Calculations on an O atom (bonded to 1 In, 1 Ga and 1 Zn; 2.50 Å from the defect) at an O vacancy holding one H (charge -1; as H on metal; the missing O was bonded to 2 In and 1 Zn; nearest metals Zn at 1.7 Å, In at 1.7 Å, In at 2.3 Å, Zn at 3.2 Å and In at 3.3 Å) in InGaZnO4 in a low-density amorphous state at 5.53 g/cm³ with r2SCAN (remark: such values missed their lab check; a learned potential made the glass; metals trap two of the electrons, and in HSE06 such forms are almost never as stable as charge +1) yield an oxygen-17 quadrupolar coupling C_Q of 5.54 MHz and a η_Q of 0.39.
Calculations on the etch step (*O)2Si(OH)2 + HF(g) → (*O)2SiF(OH) + H2O(g) (HF replacing OH, with a neighbouring group of the surface as the proton's relay) on amorphous SiO2 surface with an OH density of 4.1 nm⁻² (at one SiO₄ unit with initial-state Si–O distances of 1.60, 1.63, 1.64 and 1.64 Å, lateral cell area 1.45 nm²) with r2SCAN+rVV10 (remark: not checked against measurements; a better way to the gas may need less; one patch of a glass that a learned potential made; one site of one small amorphous model; the surface is metastable, as it has a lower form) yield an energy change on desorption of the gaseous product of 0.32 eV.
With HSE06, we obtain for Hf on C's site in 3C-SiC (F-43m) (with the pure elements as reservoirs) (remark: a hybrid suits this metal reservoir poorly; not checked against measurements) a formation energy at the VBM for charge state 0 of 9.32 eV.
With ωB97M-V/SMD//B3LYP-D4 with no outer waters, we obtain for aqueous H4P2O7 (singlet, closed by a hydrogen bond from an acidic OH to another of its oxygens, protonated at phosphoryl O ×4; ligand, in any protonation state: pyrophosphate) a highest occupied molecular orbital (HOMO) energy of -11.688 eV, a lowest virtual orbital energy ε_L (possibly a diffuse state) of 0.635 eV, a gas-to-solution transfer energy (continuum solvent model) of -98.5 kJ/mol and a μ of 9.70 D.
Calculations on titanium solute at the Σ9 (221)[1-10] coincidence-site-lattice symmetric tilt boundary in bcc molybdenum (substitutional at the most compressed Mo site, one solute per 0.89 nm²) with r2SCAN (remark: this method missed its lab check) yield a solute segregation energy, referenced to a substitutional site in bulk Mo (negative values favour segregation) of 0.33 eV.
Calculations on the band of the Al-N stretch of NH2 bonded to Al (mixed with the motion of the slab's own bonds; wag of NH2 bonded to Al; the lower in wavenumber of 2 such; 11 modes per cell) on AlN(0001), with NH2 on three in four of the top Al atoms and NH3 on the rest (1.0 nm² cell) with r2SCAN+rVV10 (remark: the slab has an unscreened polarization field) yield an average length of the stretching bonds of 1.856 angstrom, a Cartesian IFC between the bonded atoms in the bond direction of 13.0 eV/Å² and a participation of the named motion in the band of 52 %.
With HSE06, we obtain for an interstitial Ir atom in corundum (aluminium oxide) (spin magnetic moments of 1 and 0 μB in charge states +2 and +1, respectively) (remark: from an extrapolated curve; such barriers missed their lab check, and real ones can be far lower) a hole capture barrier E_b (classical, CCD, initial charge state q = +1) of 1.30 eV.
With r2SCAN+rVV10, we obtain for wurtzite-type Al0.67Sc0.33N with lutetium substituted on 12.5% of the cation sites (zero stress, single Al26Sc16Lu6N48 SQS, homogeneous polarization switching via the nonpolar h-BN-like phase) a transition-state cell volume normalised by the number of cation sites of 23.27 Å3, a (c/a)_TS of 1.259 and a calculated energy gap (at the transition state) of 1.5 eV.